First-principles data

CsSr2GaO4 [Cmcm]
functional: r2SCAN meta-GGA
formation energy: -2.44 eV per atom

Co2BaO4 [No. 59]
functional: r²SCAN+U shifted to the HSE06 gap
refractive index at long wavelengths: 2.21
electronic permittivity: 4.87
refractive index at 589 nm: 2.29
birefringence at long wavelengths: 0.099
birefringence at 589 nm: 0.119
Abbe number: 18

Nb2Se [No. 129]
functional: r²SCAN+rVV10
plasma frequency: 2.92 eV
rms Fermi velocity: 3.22 ×10⁵ m/s
resistivity times mean free path: 21.3 ×10⁻¹⁶ Ω m²
lowest plasma frequency: 2.05 eV
highest plasma frequency: 3.27 eV
resistivity times mean free path along best axis: 17.3 ×10⁻¹⁶ Ω m²

LaSrNaH6 [No. 143]
functional: r²SCAN shifted to the HSE06 gap
refractive index at 589 nm (across c): 2.01
refractive index at 589 nm (along c): 2.02